Simulation summary

When Ca2Pd2AgAu5 (P4/mbm) is calculated with r2SCAN meta-GGA, the average imaginary part of the interband relative permittivity (800–2500 nm) is 35. We ran r2SCAN meta-GGA on Y$_2$PdCu$_3$Al$_4$ (P$\bar{4}$m2) and found that its electronic DOS at the Fermi energy is 0.47 per eV per atom. When KNbOCl4 (C2) is calculated with r²SCAN+rVV10, the E_above_hull is 0.0 meV atom⁻¹, the cohesive energy of the solid is 4.36 eV/atom and the ρ is 2.91 g/cm^3. We ran r2SCAN meta-GGA on PdZnIn$_4$ (P4/mmm) and found that its volume is 22.4 Å³ per atom. When FrPd$_2$Sb (Pmmn) is calculated with r²SCAN+rVV10, the absorptive part of the interband relative permittivity at 0.5 eV is 8.5, the absorptive part of the interband relative permittivity at 0.75 eV is 11, the absorptive part of the interband relative permittivity at 1 eV is 14, the absorptive part of the interband relative permittivity at 1.25 eV is 9.2, the absorptive part of the interband relative permittivity at 1.5 eV is 5.2 and the absorptive part of the interband relative permittivity at 2 eV is 4.9. When CsK2InBr6 (R3) is calculated with r²SCAN+rVV10, the effective mass of electrons in the (001) plane is 0.95 m0 and the electron mass parallel to the c-axis is 0.88 m0. We ran r²SCAN+U on Sr$_2$CoO$_2$Cl$_2$ (I4/mmm) and found that its bandgap pressure coefficient α$_P$ is -14.0 meV/GPa, its calculated band gap volume deformation potential is 0.81 eV, its calculated direct band gap deformation potential ∂E$_g$,dir/∂ln V is 0.70 eV, its volume dependence of the magnetic moment, ∂ln m/∂ln V is 0.04 and its modulus of hydrostatic compression is 58.3 GPa. When CsCl-type iron rhodium is calculated with r2SCAN meta-GGA, the wavelength of the reflectance dip is 580 nm and the dip reflectance is 54 %.